First-principles data

Q: What does PET-OMAD-S (machine-learned potential) give for Al1 Ga2 In1 Sb4 [Cm, monoclinic]?
A: The incompressibility is 48 GPa.

Q: What does PBEsol give for Co3 Fe1 Ni2 [P2/m, monoclinic]?
A: The E_f is 0.0 eV per atom.